Formula  Space group  Case  Functional  Computed energy gap [eV]
NbCuSn  Pnma  (010) surface, 5.8 Å film  HSEsol+SOC  0.0
Hf5Fe4Zn  P4/mmm  (101) surface, 12.2 Å film  HSE06 hybrid DFT  0.0
Hf4Fe(100) surface  I4/m, #87  3.8 Å film  HSE06 hybrid DFT  0.0
TaPtZn2  P4mm, #99  -  HSE06 hybrid DFT  0.0
ordered MoP1.5As0.5(010) surface  Cm, #8  7.9 Å film  r2SCAN meta-GGA  0.0
La7Bi3N2  Cmmm, #65  -  HSE06 hybrid DFT  0.0
Ba2SrCaSe3S  Pm, #6  -  r2SCAN-L  2.3
TlHfS2Cl  P21/m  (100) surface, 16.0 Å film  MS1  1.9